With r2SCAN meta-GGA, we obtain for Mo substituting for Fe in FePd3 (I4/mmm) (1 in 8) an energy of substitution of 0.58 eV. With HSE06 hybrid DFT, we obtain for orthorhombic Na3BaCa2Sb2Bi (Amm2) a hole effective mass m_h* harmonically averaged over directions of 0.296 m₀ and a ΔE_mix vs. P-62m Na3Ba3Sb2Bi and P-62m Na3Ca3Sb2Bi of 5.135 meV atom⁻¹. Calculations on YAlC (Cmcm) with vdW-DF-cx yield a density of states within about 0.2 eV of the Fermi energy of 0.137 states/eV per atom. With MACE-MPA-0 (machine-learned potential), we obtain for the (010) face of monoclinic zirconium germanate (P2_1/c) (t_film = 4.7 Å) a specific surface energy of 0.88 J m-2. Calculations on Te substituting for Se (site 1 of 4) in GeBi4Se7 (P-3m1) (1 in 21) with r2SCAN+rVV10 yield an energy of substitution of 0.60 eV. With r2SCAN meta-GGA, we obtain for the (100) face of monoclinic Au4Cu5Zn (C2/m) (t_film = 13.4 Å) an E_vac − E_F of 4.68 eV. Calculations on the (010) face of monoclinic BaSn5Te6 (C2/m) (t_film = 6.8 Å) with DFT (PBEsol) yield an E_vac − E_F of 4.65 eV. With DD-RSH-CAM, we obtain for substitutional phosphorus on the sulfur site in orthorhombic Mg2OS (Pmmn) (sublattice concentration 1/8) a calculated largest E_g near the Fermi energy of 2.304 eV, a calculated E_LUMO − E_HOMO of 2.236 eV, a net μ_spin per cell of 1 Bohr magnetons and a maximum site-projected spin moment of 0.307 Bohr magnetons. Calculations on the (11-20) face of trigonal Li2UN2 (P-3m1) (t_film = 5.2 Å) with r2SCAN meta-GGA yield an E_vac − E_F of 2.98 eV. Calculations on PbCuTe2 (P4/nmm) with MACE-MPA-0 (machine-learned potential) yield an atomic volume of 30.3 Å^3/atom. Calculations on substitutional arsenic on the selenium site in rhombohedral MgZnSeTe (R3m) (sublattice concentration 1/7) with LAK (remark: doubtful: it includes the strain energy of another functional's geometry) yield an energy of substitution of 2.77 eV. Calculations on the (100) surface of Rb2RuCl4Br2 (I4/mmm) (3.6 Å film) with r2SCAN meta-GGA yield a calculated band-gap energy of 0.55 eV.